Simulation summary

| formula | case | functional | remark | result |
|---|---|---|---|---|
| zinc-blende gallium antimonide | Si-vacancy pair (SiSb–VSb), charge state +2 | r2SCAN | such values missed their lab check, which had only other elements; one k-point can split like atoms by about 0.3 eV | Ga 2p EB(defective) − EB(pristine) in the initial-state picture for an atom 5.2 Å from the defect centre 0.96 eV; initial-state Sb 3d BE shift vs. the perfect crystal (avg. of 4 atoms, 5.7 Å from defect center) 0.17 eV; initial-state Sb 3d BE shift vs. the perfect crystal (avg. of 3 atoms, 5.8 Å from defect center) 0.48 eV; Sb 3d EB(defective) − EB(pristine) in the initial-state picture for an atom 6.4 Å from the defect centre 0.16 eV; Sb 3d EB(defective) − EB(pristine) in the initial-state picture for an atom 6.6 Å from the defect centre 0.48 eV |
| monoclinic gallium oxide | Mg-N pair (MgGa–NO), q = 0, sites: O (3 Ga at 1.84–1.94 Å) and Ga (6 O at 1.94–2.07 Å) | r2SCAN | such values missed their lab check, which had only other elements | initial-state Ga 2p BE shift vs. the perfect crystal (avg. of 2 atoms, 2.6 Å from defect center) 0.12 eV; initial-state Ga 2p BE shift vs. the perfect crystal (avg. of 2 atoms, 3.0 Å from defect center) 0.52 eV; initial-state Ga 2p BE shift vs. the perfect crystal (avg. of 2 atoms, 3.2 Å from defect center) -0.26 eV |